| Crystal | Symmetry | Case | Theory | Remark | Result |
|---|---|---|---|---|---|
| BiZnPd$_5$ | P4/mmm, no. 123 | +1% biaxial strain in the (001) plane | DFT-LDA | doubtful | N(E) within ~0.2 eV of E$_F$ 0.580 states/eV per atom |
| Ti$_6$CO$_2$ | P$\bar{3}$1m, no. 162 | - | HSE06 hybrid DFT | - | N(E) within ~0.2 eV of E$_F$ 0.523 states/eV per atom; VRH shear modulus G 62.96 GPa; isotropic Young's modulus in the Voigt–Reuss–Hill (VRH) scheme 171.5 GPa; stiffness matrix element C11 337.7 GPa; stiffness matrix element C12 153.9 GPa; stiffness matrix element C13 129.2 GPa |
| ScHf$_2$Mg$_2$ | I4/mmm, no. 139 | - | MS2 | - | N(E) within ~0.2 eV of E$_F$ 0.904 states/eV per atom |
| InGeP | P3m1, no. 156 | - | GGA-PBEsol | - | N(E) within ~0.2 eV of E$_F$ 0.298 states/eV per atom; mean Fermi speed 10.20 10⁵ m/s; ΔE relative to P63mc -34.93 meV/atom |